DFT results

| Formula | Symmetry | Theory | Remark | Energy of mixing from Pb2HgO2Cl2 and Sn2HgO2Cl2 in the C2/m structure [meV/atom] |
|---|---|---|---|---|
| Cl2 Hg1 O2 Pb1 Sn1 | Cm | HSE06 | doubtful: it includes the strain energy of another functional's geometry | -2.860 |